DFT results

With r2SCAN+SOC, we obtain for Sn substituting for Al (15-fold site) in Ir2Al8Ge in C2/m (6.25% Sn) a mean density of states in a window of roughly ±0.4 eV centred on E$_{F}$ of 0.205 states/eV per atom.
Calculations on a neutral Mo vacancy in WMoCuAl5 in P4/mmm (32-atom cell) with r²SCAN yield a mean density of states in a window of roughly ±0.4 eV centred on E$_{F}$ of 0.214 states/eV per atom.
With GGA-PBEsol, we obtain for Cu$_{2}$Ir in P$\bar{3}$m1 a mean density of states in a window of roughly ±0.4 eV centred on E$_{F}$ of 0.668 states/eV per atom.
With r²SCAN, we obtain for neutral antisite hafnium on the magnesium sublattice in HfSc$_{2}$Mg in P4/mmm (48 atoms/cell) a mean density of states in a window of roughly ±0.4 eV centred on E$_{F}$ of 1.047 states/eV per atom.
Calculations on cobalt substituting for platinum in GaIn$_{8}$Pt$_{3}$ in Pm$\bar{3}$m (substituted fraction x = 1/6) with HSE yield a mean density of states in a window of roughly ±0.4 eV centred on E$_{F}$ of 0.323 states/eV per atom.
With optPBE-vdW, we obtain for CoFeLaAsN in Cmc2$_{1}$ a mean density of states in a window of roughly ±0.4 eV centred on E$_{F}$ of 0.880 states/eV per atom, a spin polarisation near the Fermi level of 8.08 % and a maximum atom-resolved spin moment of 0.578 Bohr magnetons.
With GGA-PBEsol, we obtain for tantalum substituting for zirconium in Ni$_{2}$Zr$_{2}$GeSb in Fdd2 (substituted fraction x = 1/8) a mean density of states in a window of roughly ±0.4 eV centred on E$_{F}$ of 0.466 states/eV per atom.
With vdW-DF3-opt1, we obtain for a neutral tantalum vacancy (site 3 of 3) in Mo$_{6}$Ta$_{5}$Zr in C2/m (24 atoms/cell) a mean density of states in a window of roughly ±0.4 eV centred on E$_{F}$ of 0.998 states/eV per atom.